Relaxed structures from a DFT study of these cases:
- an O vacancy with 2 N in place of 2 O beside it near the interface of amorphous Al2O3 on ZnO(11-20)
- an O vacancy near the interface of amorphous Al2O3 on ZnO(11-20)

They can include metastable forms and reference structures, such as a clean host or a free molecule. Learned potentials proposed many of the starting structures, and made any amorphous part.

A periodic cell (Al50N2O136Zn64, charge +1, net moment 1 μB), relaxed in r2SCAN:
252
Lattice="11.2082 0 0 0 10.4233 0 0 0 24.4161" pbc="T T T"
Zn 7.513 2.73 0.209
O 7.581 4.754 0.483
O 3.944 7.179 0.521
O 7.558 10.091 0.529
O 9.811 1.746 0.611
Zn 3.818 5.172 0.588
Zn 9.571 10.236 0.627
Zn 1.861 2.611 0.738
O 3.79 2.089 0.784
O 1.851 4.626 0.774
Zn 1.996 7.934 0.803
Zn 7.619 8.005 0.786
Zn 3.749 0.079 0.896
O 9.458 7.339 0.867
O 2.001 9.825 0.86
Zn 9.323 5.315 1.049
O 6.766 2.165 2.116
Zn 6.667 5.258 2.139
O 4.765 4.681 2.248
Zn 6.743 0.186 2.253
Zn 10.389 2.553 2.289
Zn 4.884 2.706 2.344
O 6.696 7.251 2.335
Zn 4.831 7.853 2.26
O 4.891 9.85 2.333
Zn 1.042 0.018 2.391
O 1.085 2.009 2.39
O 10.41 4.559 2.441
O 10.386 9.812 2.39
Zn 1.055 5.254 2.494
O 1.12 7.208 2.467
Zn 10.478 7.861 2.481
Zn 7.624 2.683 3.826
O 3.953 2.014 3.934
O 7.578 4.664 3.863
Zn 3.922 5.27 3.939
O 3.934 7.253 3.927
O 7.598 9.859 3.886
Zn 3.928 0.021 3.973
Zn 9.476 0.037 3.995
O 9.483 2.02 3.951
Zn 2.068 2.615 3.978
O 2.063 4.598 4.024
Zn 7.616 7.864 3.962
O 2.049 9.849 4.021
Zn 9.458 5.228 4.06
O 9.487 7.209 4.06
Zn 2.058 7.878 4.051
Zn 6.712 0.04 5.544
O 6.738 2.028 5.495
Zn 6.719 5.248 5.542
Zn 1.098 0.022 5.628
O 1.113 2.005 5.595
Zn 4.862 2.641 5.569
Zn 10.448 2.624 5.561
O 4.845 4.627 5.569
Zn 1.111 5.233 5.629
O 6.721 7.231 5.615
Zn 4.846 7.849 5.587
O 4.843 9.83 5.614
O 10.43 9.818 5.608
O 10.441 4.61 5.651
O 1.112 7.214 5.66
Zn 10.441 7.835 5.673
Zn 7.668 2.629 7.122
Zn 9.511 0.01 7.238
O 3.946 1.998 7.197
O 9.536 1.996 7.206
Zn 2.07 2.617 7.199
O 2.068 4.599 7.232
O 7.65 4.615 7.188
Zn 3.939 5.232 7.214
O 3.936 7.218 7.24
Zn 7.653 7.836 7.238
O 2.044 9.811 7.243
O 7.632 9.82 7.182
Zn 3.916 0.011 7.25
Zn 9.527 5.228 7.291
O 9.526 7.209 7.325
Zn 2.051 7.834 7.277
Zn 6.697 0.001 8.801
O 1.15 1.981 8.829
O 6.765 1.988 8.773
Zn 4.89 2.611 8.81
Zn 10.496 2.615 8.803
O 4.887 4.599 8.844
Zn 1.132 5.214 8.842
Zn 6.754 5.237 8.83
O 10.463 4.598 8.932
O 1.121 7.191 8.913
O 6.752 7.218 8.915
Zn 4.865 7.844 8.866
O 4.824 9.823 8.912
O 10.432 9.786 8.863
Zn 1.103 10.417 8.863
Zn 10.451 7.803 8.97
Zn 7.725 2.656 10.32
O 4.012 1.976 10.449
O 9.581 1.997 10.446
Zn 2.145 2.61 10.401
O 2.088 4.601 10.439
O 7.634 9.778 10.433
Zn 9.509 0.003 10.473
O 7.699 4.631 10.47
Zn 3.974 5.21 10.467
O 3.972 7.198 10.515
Zn 2.076 7.789 10.511
Zn 7.722 7.798 10.514
O 2.008 9.751 10.465
Zn 9.601 5.15 10.62
Zn 3.865 10.404 10.579
O 9.584 7.137 10.666
Zn 6.633 0.01 11.963
O 1.32 1.849 12.026
O 6.805 2.035 12.004
Zn 10.64 2.399 12.061
Zn 4.851 2.551 12.129
O 5 4.608 12.133
O 10.352 9.768 12.103
Zn 1.196 5.123 12.151
Zn 6.904 5.206 12.204
Zn 4.84 7.865 12.167
Zn 1.082 10.29 12.171
O 10.541 4.448 12.322
O 1.152 7.132 12.262
O 6.796 7.237 12.308
O 4.821 9.834 12.252
Zn 10.436 7.71 12.383
O 2.515 4.165 13.198
O 2.5 9.419 13.266
O 9.31 1.602 13.394
Al 7.81 2.55 13.388
N 8.196 4.399 13.439
O 3.716 1.665 13.484
Al 3.966 5.079 13.542
O 3.689 6.83 13.452
Al 2.147 2.477 13.597
Al 2.178 7.749 13.603
O 7.49 9.705 13.586
Al 7.658 7.877 13.735
Al 9.513 9.881 13.791
Al 3.837 10.384 13.998
Al 9.987 4.6 14.091
N 9.483 7.984 14.08
O 0.517 2.495 14.31
O 11.09 10.406 14.547
O 6.761 2.076 14.725
O 0.397 5.216 14.757
O 4.735 4.415 14.947
Al 10.278 1.609 14.987
O 5.199 10.062 15.104
Al 6.911 0.295 15.16
O 1.363 7.987 15.184
O 7.477 6.992 15.26
O 8.758 0.173 15.428
O 9.832 3.451 15.482
O 2.504 0.263 15.578
Al 0.747 3.653 15.636
Al 5.899 3.286 15.704
Al 1.006 9.707 15.701
O 2.416 2.999 15.79
Al 9.124 7.484 15.909
O 2.71 5.832 16.014
Al 0.929 6.469 16.03
O 6.949 4.565 16.308
O 5.284 7.729 16.368
Al 3.534 4.217 16.511
Al 6.384 6.277 16.481
O 10.338 6.422 16.574
O 10.44 1.425 16.755
Al 3.202 1.45 16.788
O 4.657 2.646 16.798
O 6.652 0.324 16.942
Al 3.858 6.855 16.936
Al 5.338 9.467 17.079
Al 9.491 10.289 17.073
O 11.12 9.414 17.191
O 0.399 3.849 17.34
O 8.633 8.598 17.27
Al 9.904 3 17.389
O 4.79 5.408 17.439
O 8.073 2.725 17.641
O 4.034 0.042 17.709
O 1.186 6.718 17.831
Al 7.612 4.5 17.98
O 7.32 6.372 18.004
Al 7.322 1.266 18.263
O 2.142 1.458 18.319
Al 10.874 5.825 18.287
O 3.664 7.832 18.296
O 2.932 4.03 18.372
O 9.405 4.615 18.416
O 8.816 0.423 18.681
Al 7.623 7.989 18.687
Al 1.335 3.033 18.836
O 6.2 9.1 18.83
Al 11.092 8.89 18.924
Al 4.572 4.451 18.98
Al 2.205 7.49 19.04
Al 2.882 10.386 19.043
O 10.777 2.396 19.244
O 6.308 4.006 19.178
O 10.317 7.287 19.266
O 1.614 9.138 19.28
O 0.45 4.756 19.677
O 6.39 1.395 19.834
Al 10.013 3.913 20.019
Al 9.75 1.157 20.114
Al 5.754 10.154 20.228
O 10.478 9.89 20.255
O 8.684 2.669 20.398
O 7.957 7.69 20.422
Al 6.994 3.041 20.548
O 2.138 6.625 20.489
O 3.956 10.219 20.52
O 1.837 2.978 20.671
O 4.067 4.71 20.656
Al 2.107 4.808 20.692
Al 9.559 6.955 20.89
O 9.425 5.173 21.107
O 6.568 9.621 21.729
O 6.792 4.304 21.807
O 11.012 7.635 21.816
O 1.452 0.149 21.995
O 10.239 1.166 21.966
Al 5.186 5.043 22.011
Al 7.018 7.787 22.036
Al 10.967 9.901 21.998
Al 1.712 1.964 22.082
O 5.408 6.798 22.125
Al 1.586 7.103 22.143
Al 3.201 10.096 22.225
O 1.765 5.26 22.387
O 2.934 8.26 22.514
O 3.37 1.579 22.587
Al 8.578 4.919 22.714
O 8.534 6.891 22.684
O 8.793 3.221 23.131
Al 10.187 2.245 23.378
O 0.746 2.759 23.411
O 4.545 4.176 23.442
Al 4.56 7.912 23.391
O 10.241 9.262 23.503
O 4.512 9.812 23.538
Al 6.348 10.175 23.514
O 6.132 1.588 23.566
Al 4.555 2.396 23.602
Al 10.259 7.416 23.608
O 10.265 5.328 23.696
O 6.388 8.252 23.745
Al 0.817 5.111 23.821
O 0.885 6.996 23.949

A periodic cell (Al50N2O136Zn64, charge +2), relaxed in r2SCAN:
252
Lattice="11.2082 0 0 0 10.4233 0 0 0 24.4161" pbc="T T T"
Zn 7.492 2.62 0.293
O 9.64 1.671 0.637
O 3.915 7.099 0.567
O 7.549 9.983 0.612
Zn 9.537 10.137 0.6
Zn 3.821 5.096 0.659
Zn 1.859 2.556 0.838
O 7.53 4.517 0.774
O 1.869 4.557 0.814
Zn 1.972 7.866 0.784
O 1.978 9.773 0.778
O 3.769 2.006 0.891
Zn 9.282 5.17 0.942
O 9.459 7.201 0.875
Zn 7.633 7.873 0.868
Zn 3.732 0 0.975
O 6.718 2.032 2.227
Zn 6.732 0.082 2.317
Zn 10.347 2.495 2.261
O 4.735 4.611 2.329
Zn 6.64 5.171 2.305
Zn 4.828 7.76 2.277
O 10.392 9.723 2.339
Zn 1.035 10.364 2.342
O 1.032 1.923 2.443
Zn 4.884 2.649 2.412
O 10.418 4.488 2.383
O 6.684 7.164 2.414
Zn 10.488 7.77 2.434
O 4.883 9.748 2.364
Zn 1.042 5.2 2.503
O 1.136 7.151 2.464
O 9.481 1.953 3.944
Zn 7.626 2.618 3.856
O 7.635 9.78 3.921
Zn 9.498 10.403 3.931
O 3.928 1.958 3.992
Zn 2.054 2.563 3.989
O 2.058 4.538 4.025
O 7.605 4.586 3.979
Zn 3.903 5.22 3.988
Zn 9.474 5.168 3.98
O 9.507 7.144 4.029
O 3.938 7.195 3.958
Zn 2.079 7.836 4.023
Zn 7.645 7.798 3.993
O 2.062 9.801 3.972
Zn 3.935 10.399 3.972
Zn 6.749 0.009 5.54
O 6.746 1.986 5.548
Zn 10.474 2.596 5.497
O 10.48 9.785 5.541
Zn 1.132 0.001 5.567
O 1.128 1.974 5.637
Zn 4.882 2.617 5.57
O 4.871 4.592 5.598
O 10.48 4.57 5.575
Zn 1.133 5.209 5.611
Zn 6.737 5.215 5.601
O 1.146 7.184 5.648
Zn 4.887 7.816 5.562
Zn 10.487 7.812 5.581
O 4.89 9.789 5.58
O 6.748 7.191 5.652
Zn 9.566 0.011 7.134
Zn 7.707 2.624 7.121
Zn 3.969 0.019 7.168
O 3.971 1.996 7.22
O 9.567 1.985 7.16
Zn 2.107 2.623 7.196
O 2.122 4.593 7.205
O 7.702 4.6 7.24
Zn 3.981 5.235 7.217
Zn 9.561 5.237 7.154
O 3.986 7.212 7.235
O 9.574 7.206 7.239
Zn 2.119 7.841 7.209
Zn 7.711 7.836 7.221
O 2.105 9.814 7.181
O 7.705 9.809 7.167
Zn 10.546 2.657 8.683
Zn 6.8 0.032 8.763
Zn 1.176 0.054 8.76
O 6.826 2.011 8.808
Zn 4.963 2.654 8.762
O 4.964 4.626 8.839
O 10.541 4.623 8.768
Zn 1.207 5.248 8.788
Zn 10.56 7.848 8.789
Zn 4.964 7.863 8.797
O 4.943 9.835 8.783
O 10.531 9.819 8.757
O 1.196 2.034 8.893
Zn 6.816 5.253 8.854
O 1.214 7.223 8.88
O 6.83 7.224 8.917
Zn 9.597 0.037 10.325
O 9.607 2.021 10.348
Zn 7.763 2.713 10.343
Zn 9.593 5.252 10.337
O 2.151 9.864 10.346
Zn 4.004 0.081 10.354
O 4.1 2.063 10.436
Zn 2.252 2.671 10.409
O 2.238 4.643 10.36
Zn 2.257 7.903 10.38
O 7.751 9.798 10.396
Zn 4.111 5.277 10.462
O 9.645 7.221 10.467
O 4.112 7.251 10.482
Zn 7.775 7.828 10.495
O 7.727 4.675 10.558
Zn 10.806 2.511 11.717
O 10.7 4.526 11.813
Zn 6.794 0.033 11.94
Zn 1.33 5.347 11.93
O 6.873 2.061 12.043
Zn 10.609 7.884 12.003
O 4.967 9.85 11.957
O 10.569 9.944 11.965
Zn 1.301 10.389 12.037
Zn 4.962 2.704 12.09
O 1.333 7.337 12.119
Zn 4.997 7.849 12.14
O 1.381 1.953 12.194
O 5.049 4.72 12.191
Zn 7.011 5.2 12.346
O 6.948 7.234 12.401
O 2.459 4.357 13.225
O 2.638 9.567 13.212
O 3.816 1.726 13.356
O 3.792 6.933 13.441
O 9.344 1.48 13.452
Al 7.81 2.366 13.508
N 8.343 4.169 13.541
Al 10.203 4.587 13.512
O 7.758 9.779 13.516
Al 4.152 10.419 13.519
Al 2.303 7.898 13.555
Al 9.65 9.983 13.573
Al 2.324 2.618 13.651
Al 4.003 5.17 13.65
Al 7.859 7.979 13.744
N 9.702 8.047 13.765
O 0.096 3.263 14.127
O 0.23 5.75 14.11
O 11.118 0.149 14.588
O 5.314 9.898 14.636
Al 10.585 1.797 14.677
O 4.805 4.084 14.804
O 6.848 1.842 14.867
O 9.024 4.559 14.922
Al 10.916 7.235 14.864
O 1.226 8.171 14.992
Al 1.226 4.598 15.143
Al 6.806 0.024 15.315
O 2.21 3.087 15.44
O 7.512 7.54 15.457
O 2.747 5.567 15.585
Al 0.985 9.795 15.785
O 8.665 10.006 15.83
O 2.363 0.352 15.85
Al 6.004 3.081 15.913
Al 3.614 4.019 16.168
O 6.699 4.783 16.238
O 9.931 2.095 16.274
Al 6.37 6.515 16.419
O 4.941 7.553 16.403
Al 9.695 3.857 16.505
O 0.048 4.669 16.51
O 10.239 7.12 16.456
Al 8.869 8.25 16.45
O 4.41 2.502 16.765
Al 3.419 6.619 17.027
Al 9.567 0.518 17.083
Al 3.21 1.219 17.076
O 6.323 10.301 17.06
O 11.012 9.86 17.225
O 7.027 2.638 17.355
O 4.327 5.125 17.481
O 1.677 6.706 17.662
Al 4.989 8.947 17.708
Al 7.206 4.469 17.927
Al 0.094 5.928 17.883
O 8.988 4.352 18.037
O 3.913 10.307 18.027
O 7.056 6.453 18.07
O 8.81 8.617 18.142
Al 6.949 1.108 18.218
O 8.669 0.78 18.546
O 3.772 7.741 18.472
O 2.133 1.482 18.556
Al 10.758 8.931 18.828
O 2.677 4.027 19.037
Al 7.497 7.881 19.041
Al 4.382 4.409 19.112
O 0.215 4.567 19.084
O 10.67 7.147 19.133
Al 2.186 7.529 19.149
Al 1.238 2.941 19.216
O 6.079 8.942 19.213
O 10.794 2.226 19.343
O 6.12 4.034 19.27
O 1.437 9.119 19.271
Al 2.701 10.378 19.329
Al 9.859 3.829 19.61
O 6.242 1.32 19.921
Al 9.614 1.181 20.154
O 8.561 2.688 20.28
O 10.233 9.854 20.258
Al 6.887 3.007 20.541
O 2.045 6.493 20.5
Al 5.659 10.118 20.502
O 8.104 7.514 20.618
Al 9.79 6.796 20.669
O 3.85 10.162 20.731
Al 2.344 4.697 20.823
O 4.162 4.648 20.87
O 9.487 5.067 20.89
O 1.576 3.016 20.993
O 6.848 4.276 21.807
O 10.984 7.493 21.8
O 6.614 9.532 21.873
O 1.337 0.066 22.03
O 10.127 1.128 22.009
Al 10.817 9.859 21.986
Al 5.278 4.983 22.178
O 5.43 6.739 22.21
Al 1.561 7.005 22.187
Al 7.081 7.647 22.21
Al 1.577 1.869 22.282
Al 3.087 10.013 22.414
Al 8.639 4.813 22.502
O 1.882 5.21 22.485
O 2.893 8.169 22.572
O 3.249 1.495 22.756
O 8.447 6.629 22.87
O 8.725 3.19 23.139
Al 10.091 2.205 23.429
Al 4.549 7.831 23.452
O 10.112 9.128 23.45
O 6.092 1.478 23.649
O 0.65 2.655 23.597
O 4.617 4.074 23.563
O 10.301 5.189 23.618
Al 10.186 7.261 23.581
O 4.488 9.715 23.609
Al 6.338 10.07 23.635
Al 4.523 2.3 23.709
Al 0.838 5.024 23.854
O 6.367 8.154 23.869
O 0.827 6.919 23.965

A periodic cell (Al50N2O136Zn64, charge +2), relaxed in r2SCAN:
252
Lattice="11.2082 0 0 0 10.4233 0 0 0 24.4161" pbc="T T T"
Zn 7.509 2.732 0.216
O 7.567 4.722 0.549
O 3.94 7.192 0.508
O 7.552 10.099 0.524
O 9.783 1.772 0.593
Zn 3.822 5.183 0.57
Zn 9.559 10.254 0.605
Zn 1.864 2.632 0.729
O 3.788 2.1 0.772
O 1.851 4.64 0.759
O 9.45 7.344 0.85
Zn 1.991 7.929 0.78
Zn 7.61 8.011 0.771
Zn 3.753 0.094 0.874
O 2.011 9.818 0.881
Zn 9.318 5.321 1.02
O 6.754 2.163 2.124
Zn 6.733 0.189 2.244
O 4.752 4.692 2.245
Zn 6.655 5.263 2.173
Zn 4.823 7.86 2.243
Zn 10.38 2.572 2.271
Zn 4.877 2.716 2.335
O 6.69 7.258 2.328
O 4.88 9.856 2.322
Zn 1.032 0.031 2.386
O 1.075 2.018 2.373
O 10.406 4.575 2.427
O 10.379 9.826 2.371
Zn 1.051 5.268 2.472
O 1.112 7.224 2.453
Zn 10.468 7.872 2.458
Zn 7.62 2.693 3.822
O 3.942 2.025 3.925
O 9.479 2.031 3.935
O 7.576 4.674 3.882
Zn 3.91 5.282 3.933
O 3.927 7.266 3.916
O 7.594 9.867 3.876
Zn 3.923 0.033 3.96
Zn 9.468 0.05 3.978
Zn 2.059 2.629 3.962
O 2.053 4.612 4.01
Zn 9.457 5.242 4.043
O 9.483 7.225 4.043
Zn 2.052 7.889 4.036
Zn 7.612 7.873 3.953
O 2.042 9.862 4.008
Zn 6.707 0.052 5.536
O 6.733 2.039 5.489
Zn 10.444 2.639 5.546
Zn 1.092 0.037 5.618
O 1.108 2.018 5.58
Zn 4.857 2.654 5.558
O 4.838 4.64 5.561
O 10.435 4.624 5.637
Zn 1.105 5.247 5.617
Zn 6.711 5.261 5.553
O 1.107 7.229 5.645
O 6.716 7.244 5.605
Zn 4.841 7.861 5.575
O 4.839 9.843 5.597
O 10.426 9.833 5.588
Zn 10.437 7.848 5.659
Zn 7.666 2.641 7.115
Zn 3.914 0.024 7.239
Zn 9.509 0.024 7.223
O 3.942 2.011 7.183
O 9.534 2.009 7.188
Zn 2.068 2.63 7.186
O 2.063 4.613 7.218
O 7.646 4.628 7.194
Zn 3.933 5.247 7.207
O 3.933 7.232 7.225
Zn 7.652 7.85 7.231
O 2.042 9.825 7.223
O 7.63 9.833 7.167
Zn 9.524 5.243 7.278
O 9.524 7.224 7.307
Zn 2.049 7.847 7.265
Zn 6.697 0.014 8.792
O 1.152 1.994 8.814
O 6.763 2.002 8.76
Zn 4.888 2.621 8.799
Zn 10.499 2.626 8.787
O 4.881 4.612 8.833
Zn 1.131 5.227 8.832
Zn 6.745 5.251 8.833
O 10.434 9.8 8.84
Zn 1.105 0.008 8.851
O 10.461 4.61 8.911
O 1.121 7.204 8.896
O 6.751 7.229 8.902
Zn 4.864 7.858 8.855
O 4.824 9.836 8.892
Zn 10.452 7.818 8.956
Zn 7.729 2.661 10.31
O 4.013 1.99 10.434
O 9.585 2.009 10.425
Zn 2.146 2.619 10.394
O 2.082 4.613 10.428
O 2.011 9.765 10.446
O 7.638 9.791 10.414
Zn 9.513 0.013 10.457
O 7.702 4.643 10.466
Zn 3.971 5.223 10.461
O 3.971 7.209 10.498
Zn 2.077 7.805 10.498
Zn 7.722 7.81 10.508
Zn 9.608 5.167 10.6
O 9.587 7.151 10.645
Zn 3.867 10.417 10.569
Zn 6.639 0.026 11.949
O 1.322 1.863 12.018
O 6.811 2.051 11.987
Zn 10.642 2.405 12.045
Zn 4.857 2.561 12.116
O 5.011 4.625 12.115
Zn 1.2 5.14 12.147
O 10.359 9.778 12.082
Zn 6.92 5.202 12.211
O 1.157 7.144 12.245
Zn 4.848 7.877 12.152
O 4.83 9.844 12.228
Zn 1.087 10.305 12.162
O 10.536 4.464 12.298
O 6.804 7.24 12.291
Zn 10.441 7.723 12.365
O 2.523 4.179 13.179
O 2.509 9.432 13.242
O 9.317 1.609 13.37
Al 7.823 2.567 13.37
N 8.209 4.411 13.421
O 3.695 6.844 13.431
O 3.721 1.678 13.464
Al 3.974 5.095 13.526
Al 2.155 2.492 13.593
Al 2.186 7.765 13.585
O 7.496 9.717 13.566
Al 7.663 7.891 13.717
Al 9.52 9.895 13.772
Al 3.838 10.4 13.988
Al 9.983 4.613 14.076
N 9.489 7.998 14.061
O 0.512 2.523 14.295
O 11.1 0.001 14.523
O 6.769 2.088 14.703
O 0.394 5.231 14.735
O 4.745 4.43 14.927
Al 10.279 1.623 14.966
Al 6.917 0.308 15.139
O 5.206 10.077 15.085
O 7.482 7.013 15.244
O 1.37 8.006 15.165
O 8.766 0.187 15.406
O 9.8 3.462 15.457
O 2.513 0.28 15.554
Al 0.774 3.678 15.613
Al 5.91 3.301 15.681
Al 1.013 9.726 15.683
O 2.433 3.013 15.755
Al 9.129 7.502 15.892
O 2.712 5.843 15.989
Al 0.934 6.49 16.01
O 6.954 4.585 16.289
O 5.285 7.745 16.348
Al 3.548 4.231 16.487
Al 6.387 6.297 16.462
O 10.345 6.441 16.553
O 10.44 1.444 16.734
Al 3.216 1.464 16.768
O 4.668 2.662 16.777
O 6.661 0.337 16.921
Al 3.859 6.87 16.916
Al 5.344 9.481 17.059
Al 9.493 10.306 17.055
O 11.127 9.439 17.173
O 0.401 3.855 17.309
O 8.639 8.616 17.253
Al 9.902 3.02 17.362
O 4.794 5.423 17.417
O 8.074 2.744 17.63
O 4.042 0.057 17.691
O 1.195 6.736 17.809
Al 7.617 4.522 17.963
O 7.324 6.391 17.986
Al 7.324 1.28 18.244
O 2.148 1.474 18.294
O 2.937 4.043 18.348
Al 10.879 5.851 18.264
O 3.67 7.847 18.278
O 9.413 4.635 18.389
O 8.82 0.441 18.665
Al 7.627 8.009 18.669
Al 1.341 3.046 18.811
O 6.205 9.12 18.814
Al 11.1 8.919 18.907
Al 4.575 4.467 18.958
Al 2.209 7.508 19.022
Al 2.889 10.403 19.023
O 10.782 2.411 19.224
O 6.312 4.028 19.16
O 10.328 7.313 19.244
O 1.621 9.157 19.266
O 0.46 4.772 19.644
O 6.397 1.414 19.82
Al 10.028 3.931 19.985
Al 9.753 1.176 20.096
O 10.485 9.912 20.245
Al 5.757 10.173 20.212
O 8.694 2.697 20.391
O 7.964 7.712 20.406
Al 6.999 3.061 20.522
O 2.139 6.643 20.472
O 3.957 10.239 20.505
O 4.07 4.723 20.636
O 1.837 2.994 20.652
Al 2.112 4.824 20.668
Al 9.568 6.982 20.86
O 9.443 5.198 21.068
O 6.564 9.636 21.717
O 6.805 4.335 21.783
O 11.009 7.649 21.804
O 1.448 0.172 21.997
O 10.23 1.187 21.959
Al 5.189 5.061 21.989
Al 7.015 7.802 22.015
Al 10.964 9.922 21.988
Al 1.712 1.988 22.067
O 5.404 6.816 22.108
Al 1.585 7.115 22.125
Al 3.199 10.114 22.204
O 1.766 5.272 22.366
O 2.926 8.277 22.506
O 3.369 1.599 22.577
Al 8.581 4.939 22.643
O 8.523 6.891 22.668
O 8.775 3.25 23.121
Al 10.179 2.271 23.361
O 0.737 2.793 23.398
O 4.556 4.192 23.427
Al 4.555 7.925 23.373
O 10.24 9.274 23.493
O 4.507 9.828 23.526
Al 6.346 10.186 23.5
O 6.135 1.6 23.566
Al 4.558 2.412 23.589
Al 10.255 7.425 23.589
O 10.258 5.332 23.672
O 6.385 8.265 23.731
Al 0.813 5.103 23.794
O 0.877 6.997 23.935
